First-principles data

Crystal, Space group, System, Method, Result
orthorhombic RuFeSi, Cmcm, -, LDA, DOS within ~0.4 eV of EF 0.997 states/eV per atom; electron spin polarization in an energy window around EF -17.35 %; largest single-site spin moment (m_max) 1.472 μB
monoclinic YCu4Ga8, C2/m, "Co dopant on a Cu site, 1 out of 8", HSE06, DOS within ~0.4 eV of EF 0.237 states/eV per atom
trigonal Nb6SnS8, P-3, "Cl dopant on a S site (4-fold site), 1 out of 24", GFN1-xTB (tight binding), DOS within ~0.4 eV of EF 0.817 states/eV per atom
CsCuAs, P-1, -, MS-PBEl, DOS within ~0.4 eV of EF 0.590 states/eV per atom